DFT results

Crystal & System & Theory & Remark & Result \\
\hline
CH₃CH₂CCH on the Co/Si-terminated (110) surface of CoSi₂ & - & rev-vdW-DF2 & this method missed its lab check & adsorption energy E_ads (negative = bound) -2.63 eV; E_form using CH₄ gas and H₂ gas as references 2.85 eV \\
NiCl₂ on Ni/Si-terminated NiSi(111) in the presence of preadsorbed iodine (5.2 × 10¹⁴ atoms/cm²) & slab area 1.16 × 10⁻¹⁴ cm² per cell & rev-vdW-DF2 & this method missed its lab check on clean surfaces; the layer rearranges into a higher form than its reference, and a lower one may exist; it may split as it lands & adsorption energy E_ads (negative = bound) -2.92 eV; change in adsorption energy relative to the clean surface (positive = weaker binding) 1.22 eV \\
NH₃ adsorbed on the (111) face of iridium already covered with 1.2 cyclopentadienyl ligands per square nanometer & slab area 1.61 × 10⁻¹⁴ cm² per cell & RPBE//rev-vdW-DF2 & the same calculation in rev-vdW-DF2 missed its lab check on clean surfaces & adsorption energy E_ads (negative = bound) -0.46 eV \\
CH4 adsorbed on fluorinated monoclinic ZrO2(001), with 7.5 bridging F per nm² & coverage 0.93 per nm², intact & r²SCAN+rVV10 & not checked against measurements & adsorption energy (negative if bound) -0.28 eV \\
Ru(Me-amd)2(CO)2 adsorbed on Ru(0001) precovered with 7.5 O per nm² & 1.59 nm² cell, Me-amd: N,N'-dimethylacetamidinate & RPBE//rev-vdW-DF2 & the same calculation in rev-vdW-DF2 missed its lab check on clean surfaces & adsorption energy E_ads (negative = bound) 0.90 eV; change in adsorption energy relative to the clean surface (positive = weaker binding) 1.68 eV \\
MoO2Br2 adsorbed on Si-terminated Mo5Si3(110) & - & RPBE//rev-vdW-DF2 & the same calculation in rev-vdW-DF2 missed its lab check & adsorption energy E_ads (negative = bound) -0.96 eV; formation energy taking Mo(s), HBr(g), H₂O(g) and H₂(g) as the reference states -1.83 eV \\
HN(CH3)2 adsorbed on Al-terminated Ni2Al3(10-11) & - & optB88-vdW//rev-vdW-DF2 & the same calculation in rev-vdW-DF2 missed its lab check & adsorption energy E_ads (negative = bound) -1.37 eV; ΔE_form with CH₄, NH₃ and H₂ gases as the energy reference 0.51 eV \\
CH₃ adsorbed on Ni-terminated δ-Ni₂Si(100) (axes b < a < c) precovered with 13.4 Si per nm² & slab area 1.05 × 10⁻¹⁴ cm² per cell & r²SCAN+rVV10//rev-vdW-DF2 & the same calculation in rev-vdW-DF2 missed its lab check on clean surfaces; the surface itself rearranges & adsorption energy E_ads (negative = bound) -3.17 eV; change in adsorption energy relative to the clean surface (positive = weaker binding) -1.02 eV \\
aniline adsorbed on GaAs(100)-(2×2), ending in As-S pairs & adsorbed as the whole molecule, 0.78 per square nanometre & rev-vdW-DF2//r²SCAN+rVV10 & not checked against measurements & adsorption energy (negative if bound) -0.62 eV \\
ZrCp(NMe2)3 adsorbed on hydroxylated monoclinic HfO2(001), with 7.6 bridging OH per nm² & adsorbed as the whole molecule, 0.95 per square nanometre & RPBE-D3//r²SCAN+rVV10 & not checked against measurements; at best metastable, as a reacted form is lower in r2SCAN+rVV10 & adsorption energy (negative if bound) -1.02 eV \\
CH₃-precovered Mo(321) (7.2 CH₃ per nm²) with adsorbed CH₄ & slab area 1.11 × 10⁻¹⁴ cm² per cell & optB88-vdW//rev-vdW-DF2 & the same calculation in rev-vdW-DF2 missed its lab check on clean surfaces; the search may have missed a lower arrangement of the layer & adsorption energy E_ads (negative = bound) -0.26 eV; change in adsorption energy relative to the clean surface (positive = weaker binding) -0.02 eV \\
BCl₃/a-Al₂O₃, clean amorphous surface & adsorbed as the whole molecule, 0.90 per square nanometre & rev-vdW-DF2//r²SCAN+rVV10 & not checked against measurements; one small patch, and a learned potential made the glass; at best metastable, as a reacted form is lower in r2SCAN+rVV10; a bond of the surface opens & adsorption energy (negative if bound) -1.93 eV \\
MoO₂Cl₂ on clean tetragonal SrTiO₃(001) with an outermost TiO₂ layer & adsorbed as the whole molecule, 0.83 per square nanometre & r²SCAN+rVV10 & not checked against measurements; the real surface's reconstruction is left out; at best metastable, as a reacted form is lower in r2SCAN+rVV10 & adsorption energy (negative if bound) -2.71 eV \\
SiH₄/NbSi₂(10-12) (Si termination, N(CH₃)₂ precoverage 3.9 nm⁻²) & slab area 1.53 × 10⁻¹⁴ cm² per cell & RPBE//rev-vdW-DF2 & the same calculation in rev-vdW-DF2 missed its lab check on clean surfaces; the layer rearranges into a higher form than its reference, and a lower one may exist; it may split as it lands & adsorption energy E_ads (negative = bound) 0.63 eV \\
AlH(CH₃)₂ on NiAl(110) (Al/Ni termination) precovered by N,N′-diisopropylacetamidinate at 1.2 per nm² & 1.64 nm² cell, iPr-amd: N,N'-diisopropylacetamidinate & r²SCAN+rVV10//rev-vdW-DF2 & the same calculation in rev-vdW-DF2 missed its lab check on clean surfaces & adsorption energy E_ads (negative = bound) -1.98 eV \\
PF₃-precovered Rh(111) (3.0 PF₃ per nm²) with adsorbed (CH₃)₂NNH₂ & slab area 1.01 × 10⁻¹⁴ cm² per cell & RPBE//rev-vdW-DF2 & the same calculation in rev-vdW-DF2 missed its lab check on clean surfaces & adsorption energy E_ads (negative = bound) -0.41 eV; change in adsorption energy relative to the clean surface (positive = weaker binding) -0.05 eV \\